Simulation summary

| Compound | Case | Theory | Remark | Largest local magnetic moment (spin contribution) [μB] |
|---|---|---|---|---|
| gamma-manganese monoselenide(10-10) | 7.2 Å film | DFT-HSE06 | not the ground state | 4.561 |